crystal	symmetry	functional	remark	energy relative to the composition-weighted average of ScN and InN in their F4̄3m forms [meV/atom]
InSc₃N₄	P4̄3m	PBE0	doubtful: it includes the strain energy of another functional's geometry	-6.727